Simulation summary

(111)-oriented silicon in which every top surface atom carries one H atom, etch step (*Si)Ge(OH)3 + H(g) → *Si• + GeH(OH)3(g) (H• breaking the last Ge-Si back bond, from the Ge side), lateral cell size: 1.15 nm² by r2SCAN+rVV10 -> zero-point energy correction to the reaction energy from separated reactants to separated products 0.19 eV
(111)-oriented germanium in which every top surface atom carries one H atom, etch step (*Ge)3Ge• + BCl3(g) → (*Ge)3GeCl + BCl2(g) (the dangling bond taking Cl from BCl3), lateral cell size: 1.25 nm² by r2SCAN+rVV10 -> zero-point energy correction to the reaction energy from separated reactants to separated products -0.05 eV